Computed values

Compound & Symmetry & Case & Method & Remark & Result \\
\hline
Rb$_3$NbO$_8$ & I$\bar{4}$2m, no. 121 & - & SCAN & doubtful: it includes the strain energy of another functional's geometry & E$_f$ -1.61 eV atom⁻¹ \\
MnVO$_4$ & Cmcm, no. 63 & +1.5% uniaxial strain parallel to [100] & MACE-MPA-0 (machine-learned potential) & doubtful: it relaxed to a cell whose proportions differ from the given one's by over 8% & average volume per atom 12.9 Å³/atom \\
hexagonal WSi$_2$ & P6$_2$22, no. 180 & - & hybrid DFT (HSE06) & - & calculated minimum vertical band gap 1.176 eV \\
HfW$_2$CN$_2$ & P3m1, no. 156 & in the HfNb$_2$CN$_2$ lattice & DFT (r2SCAN) & - & calculated band gap 0.00 eV \\
Ag$_3$Au$_5$ & I4/mmm, no. 139 & - & SevenNet-l3i5 (machine-learned potential) & - & C$_{44}$ 18.89 GPa \\
monoclinic AlNbO4 & C2/m & -0.5% uniaxial strain along [001] & DFT-PBEsol & - & elastic strain energy 0.255 meV/atom; uniaxial tensile stress (negative in compression) -1.281 GPa \\
VCuI$_2$F & P2/m, no. 10 & - & DFT (r2SCAN) & - & magnetization M 0.00 μB per atom \\
rutile MoO$_2$ & P4$_2$/mnm, no. 136 & P21/c starting geometry & DFT-PBE & - & largest local magnetic moment (spin contribution) 1.810 μB; energy relative to the rutile phase 0.000 meV/atom \\
wurtzite ZnS & P6$_3$mc, no. 186 & +2% (0001) biaxial strain & PET-OMat-S (machine-learned potential) & - & elastic strain energy 7.253 meV/atom; direction-averaged in-plane stress σ$_{ip}$ (positive for tension) 2.706 GPa \\
VTeClBr & Imm2, no. 44 & - & PBE+D3(BJ) & - & magnetization M 0.44 μB per atom \\
Al3As2Sb & P3m1 & - & PET-OMAD-S (machine-learned potential) & - & G$_{Hill}$ 32.63 GPa; Young's modulus (Voigt–Reuss–Hill average) 82.97 GPa; C$_{11}$ 107.6 GPa; C$_{12}$ 38.31 GPa; C$_{13}$ 32.98 GPa; C$_{33}$ 121.4 GPa \\
TiSiO4 & P2 & +2% biaxial strain in the (010) plane & MACE-MPA-0 (machine-learned potential) & - & average volume per atom 16.7 Å³/atom \\
Ge2ZrTiO8 & P2 & +0.75% biaxial strain in the (001) plane & DFT-PBE & - & average volume per atom 12.1 Å³/atom \\
Ca$_2$As & Fm$\bar{3}$m, no. 225 & - & LDA (VWN) & - & average DOS within approximately ±0.2 eV of the Fermi level 0.474 states/eV per atom; mean Fermi velocity ⟨v$_F$⟩ 4.670 10⁵ m/s \\
2H-WSe$_2$ & - & +3.6% (0001) biaxial strain & PBE+D3(BJ) & - & ε$_⊥$ (normal to the (0001) plane) -1.316 % \\
Li$_3$Al$_2$Sb$_2$ & C2/m, no. 12 & - & SevenNet-0 (machine-learned potential) & doubtful: it relaxed to a cell whose proportions differ from the given one's by over 8% & lowest zone-center optical phonon frequency (negative if imaginary) -32.82 1/cm \\